Calculated properties

| formula | method | formation energy [eV per atom] |
|---|---|---|
| CuPt-ordered Ga2PAs | MS2 | -0.38 |